First-principles data

low-density a-InGaZnO$_{4}$ model with ρ = 4.75 g·cm⁻³, Zn atom (bonded to 4 O; 3.02 Å from the defect) at an O vacancy holding two H (charge 0; as two H on metals; the missing O was bonded to 2 In and 1 Ga; nearest metals Ga at 1.7 Å, In at 2.0 Å, In at 2.4 Å, Ga at 3.3 Å and Zn at 3.8 Å)
functional: LAK on r2SCAN geometries
remark: such values missed their lab check; a learned potential made the glass
C_Q(⁶⁷Zn): 31.4 MHz